Computed values

We ran r2SCAN+rVV10 on wz-AlN:Zn,W with 6.25% Zn and 2.08% W as percentages of all cation sites (0 GPa, Al44Zn3WN48 quasirandom supercell, single configuration) (remark: this method missed its lab check) and found that its electromechanical coupling coefficient k_t² is 7.0 %. We ran r2SCAN-D4//ωB97X-D3(BJ) on the gas-phase dissociation TiCpCl3 → TiCl3 + Cp (remark: not checked against measurements) and found that its bond dissociation energy D_0 is 3.21 eV.